Task: estimate the RPBE on rescaled PBEsol geometries result for the step running along the [011] direction on the (100) facet of cubic Cu (Fm-3m) (non-reconstructed, one atomic layer in height) (remark: the same calculation in r2SCAN+rVV10 missed its lab check).
Answer: isolated-step energy per unit length (extrapolated from terrace widths of 3.8 to 13.9 Å) 45.8 meV/Å

Q: What does transition-state theory on HSE06-D3(BJ)//r2SCAN+rVV10 give for bis(ethylcyclopentadienyl)ruthenium adsorbed on a full inhibitor layer of 3-hexyne (bound by hexyne + H* → C6H11*; 2.7 per nm²), less one molecule per cell, on amorphous TiO₂ with 4.1×10¹⁴ OH/cm² (at a gas pressure of 10 Pa, in a 1.46 nm² simulation cell) (remark: not checked against measurements; one patch of a glass that a learned potential made; with estimated vibrations)?
A: The log10 θeq of the intact molecule at 250 °C, neglecting reactions is -3.9.